First-principles data

[r²SCAN on HSE06 geometries] wurtzite GaN (P6_3mc), manganese–hydrogen defect pair (Mn_Ga–H_i), charge +1, spin 2, about Cs symmetry, nucleus: Ga with 4 N at 1.94 to 2.02 Å, 4.45 Å from the atom with the most spin (remark: the isotropic part lacks core polarization; in a test radical the isotropic part was over 25% off the all-electron value): isotropic ⁶⁹Ga hyperfine coupling a = 24.3 MHz, axial ⁶⁹Ga hyperfine coupling b (A∥ = a + 2b) = 2.21 MHz
[HSE] zincblende GaAs, oxygen–tellurium defect pair (O_As–Te_As), charge +1, spin 1/2, about C1 symmetry, nucleus: Ga with 1 O at 1.97 Å, 2 As at 2.44 to 2.48 Å and 1 Te at 2.74 Å, 3.84 Å from the atom with the most spin (remark: this charge is never the stable one; the isotropic part lacks core polarization): isotropic ⁶⁹Ga hyperfine coupling a = 122 MHz, axial ⁶⁹Ga hyperfine coupling b (A∥ = a + 2b) = 3.67 MHz
[HSE] β-Ga2O3, lithium–zirconium defect pair (Li_Ga–Zr_Ga), charge 0, spin 1/2, on the Ga site with 4 O at a mean 1.84 Å and the Ga site with 6 O at a mean 2.00 Å, about C1 symmetry, nucleus: Ga with 4 O at 1.83 to 1.86 Å, 3.28 Å from the atom with the most spin (remark: the isotropic part lacks core polarization): isotropic ⁶⁹Ga hyperfine coupling a = -16.4 MHz, axial ⁶⁹Ga hyperfine coupling b (A∥ = a + 2b) = 0.52 MHz
[r²SCAN on HSE06 geometries] cubic GaP, tantalum incorporated on the gallium sublattice (Ta_Ga), charge 0, spin 1, about Td symmetry, nucleus: Ga with 4 P at 2.35 to 2.37 Å, 3.89 Å from the atom with the most spin, mean of 12 alike (remark: the isotropic part lacks core polarization; in a test radical the isotropic part was over 25% off the all-electron value): isotropic ⁶⁹Ga hyperfine coupling a = 89.9 MHz, axial ⁶⁹Ga hyperfine coupling b (A∥ = a + 2b) = 3.11 MHz
[DD-PBE0 on HSE06 geometries] monoclinic ZnGaInO4 (P2/m), lithium–tin defect pair (Li_Zn–Sn_Ga), Ga and Zn ordered in rows, charge +1, spin 1/2, about C1 symmetry, nucleus: Ga with 5 O at 1.86 to 2.10 Å, 1.98 Å from the atom with the most spin (remark: the isotropic part lacks core polarization): isotropic ⁶⁹Ga hyperfine coupling a = -63.8 MHz, axial ⁶⁹Ga hyperfine coupling b (A∥ = a + 2b) = -1.05 MHz
[HSE] alpha-Al2O3 (R-3c), Ga on Al's site next to interstitial O, charge -1, spin 1/2, about C1 symmetry, nucleus: Ga with 6 O at 1.90 to 2.15 Å, part of the defect, 4.08 Å from the atom with the most spin (remark: this charge is never the stable one; the isotropic part lacks core polarization): isotropic ⁶⁹Ga hyperfine coupling a = -44.6 MHz, axial ⁶⁹Ga hyperfine coupling b (A∥ = a + 2b) = 3.01 MHz
[PBEsol on HSE06 geometries] low quartz (SiO2), gallium–zirconium defect pair (Ga_Si–Zr_Si), charge 0, spin 1/2, about C1 symmetry, nucleus: Ga with 4 O at 1.75 to 1.93 Å, part of the defect, 1.93 Å from the atom with the most spin (remark: HSE06, which gave the structure, may spread the hole too far; the isotropic part lacks core polarization): isotropic ⁶⁹Ga hyperfine coupling a = -70.1 MHz, axial ⁶⁹Ga hyperfine coupling b (A∥ = a + 2b) = -0.58 MHz